| compound | symmetry | method | result |
|---|---|---|---|
| Pt2Te3 | R-3c, no. 167 | r2SCAN+rVV10 | electric field gradient Vzz at Pt 2.70 ×10²¹ V/m²; (Vxx − Vyy)/Vzz at the Pt site 0.00 |
| Ga9Ir2Mg3 | Immm, no. 71 | r2SCAN meta-GGA | electric field gradient Vzz at Ir 5.09 ×10²¹ V/m²; (Vxx − Vyy)/Vzz at the Ir site 0.72; Ir quadrupolar coupling magnitude 100 MHz; frequency of the uppermost Ir NQR line 54.4 MHz |
| ZrAuGaSn | Pmmm | r2SCAN meta-GGA | electric field gradient Vzz at Au 15.6 ×10²¹ V/m²; (Vxx − Vyy)/Vzz at the Au site 0.11 |
| In5Co2Ca | Immm, no. 71 | r2SCAN meta-GGA | electric field gradient Vzz at Ca 1.98 ×10²¹ V/m²; (Vxx − Vyy)/Vzz at the Ca site 0.06; Ca quadrupolar coupling magnitude 1.96 MHz; frequency of the uppermost Ca NQR line 0.419 MHz; electric field gradient Vzz at Co -2.97 ×10²¹ V/m²; (Vxx − Vyy)/Vzz at the Co site 0.99 |
| Mn2RhPt | I4/mmm | r2SCAN meta-GGA | electric field gradient Vzz at Pt 8.83 ×10²¹ V/m²; (Vxx − Vyy)/Vzz at the Pt site 0.00 |
| In2HgCs2Br6 | P-1, no. 2 | r2SCAN+rVV10 | electric field gradient Vzz at Hg -7.33 ×10²¹ V/m²; (Vxx − Vyy)/Vzz at the Hg site 0.72 |
| Pt2PdCaSi2 | P-3m1, no. 164 | r2SCAN meta-GGA | electric field gradient Vzz at Pt 8.33 ×10²¹ V/m²; (Vxx − Vyy)/Vzz at the Pt site 0.00 |
| Ir3TbB2 | P6/mmm, no. 191 | r2SCAN meta-GGA | electric field gradient Vzz at Ir 16.0 ×10²¹ V/m²; (Vxx − Vyy)/Vzz at the Ir site 0.46; Ir quadrupolar coupling magnitude 316 MHz; frequency of the uppermost Ir NQR line 163 MHz; electric field gradient Vzz at B -0.30 ×10²¹ V/m² |
| Cu3PtTi8 | P4/mmm, no. 123 | r2SCAN meta-GGA | electric field gradient Vzz at Pt -7.97 ×10²¹ V/m²; (Vxx − Vyy)/Vzz at the Pt site 0.00 |
| Rh4Ir4Pt | I4/mmm | r2SCAN meta-GGA | electric field gradient Vzz at Pt -2.72 ×10²¹ V/m²; (Vxx − Vyy)/Vzz at the Pt site 0.00 |
| Ga2AuCuLa | Imm2, no. 44 | r2SCAN meta-GGA | electric field gradient Vzz at Au 2.58 ×10²¹ V/m²; (Vxx − Vyy)/Vzz at the Au site 0.41; Au quadrupolar coupling magnitude 34.1 MHz; frequency of the uppermost Au NQR line 17.5 MHz |
| AuSc2YC | P4/mmm, no. 123 | r2SCAN meta-GGA | electric field gradient Vzz at Au -29.2 ×10²¹ V/m²; (Vxx − Vyy)/Vzz at the Au site 0.00; Au quadrupolar coupling magnitude 386 MHz; frequency of the uppermost Au NQR line 193 MHz |